| formula | space group | case | functional | energy relative to the unstrained structure [meV per atom] | mean in-plane stress σ_∥ (positive = tensile) [GPa] |
|---|---|---|---|---|---|
| orthorhombic Sr2HfTiO6 | Pmm2, No. 25 | +3% biaxial strain parallel to (100) | PET-OMat-S (machine-learned potential) | 16.72 | 5.984 |